Computed values

| Compound | Symmetry | Method | Result |
|---|---|---|---|
| ZnMg2Sc2 | I4/mmm | r²SCAN | interband ε2 (3 eV) 8.7; interband ε2 (5 eV) 7.1 |
| cubic BaBiO3 | Fm-3m | r²SCAN | interband ε2 (3 eV) 1.6; interband ε2 (5 eV) 4.8 |
| RhTa3Zr2 | P63/mmc | r²SCAN | interband ε2 (0.5 eV) 69; interband ε2 (0.75 eV) 47; interband ε2 (1 eV) 44; interband ε2 (1.25 eV) 40; interband ε2 (1.5 eV) 37; interband ε2 (2 eV) 30 |
| La3Ru2Ga4 | C2/m | r²SCAN | interband ε2 (0.5 eV) 71; interband ε2 (0.75 eV) 48; interband ε2 (1 eV) 37; interband ε2 (1.25 eV) 28; interband ε2 (1.5 eV) 24; interband ε2 (2 eV) 19 |